First-principles data

adsorbate-free cubic-phase TaN(100) with structural distortion, surface Ta atom (bonded to 5 N, and to 2 N of the adsorbate; 0.5 Å below the adsorbate-free surface's top heavy atom) beside intact adsorbed N2, coverage 0.65 per nm² by r2SCAN+rVV10 (remark: the thin slab distorts; the surface is metastable, as it has a lower form) → smallest bond length d(Ta–N) 2.21 angstrom, longest Ta-N bond distance 2.38 angstrom, distance from Ta to the nearest N atom of the adsorbate 2.17 angstrom, distance from Ta to its farthest bonded N neighbour in the adsorbate 2.29 angstrom